DFT results

MACE-MPA-0 (machine-learned potential) predicts that Mg2In2I3BrCl2 (Fmmm, No. 69) (remark: doubtful: the cell and its end members may not have kept one structure) has a mixing enthalpy with respect to P4/mmm MgInBr2Cl and P4/mmm MgInI2Cl of 4.369 meV/atom.